Calculated properties

We ran r2SCAN+rVV10 on a F_i center in trigonal Te (space group P3121, no. 152) and found that its distance from the F atom to its nearest neighbour, Te (charge +1) is 2.16 Å and its distance from the F atom to its nearest neighbour, Te (charge -1) is 2.40 Å.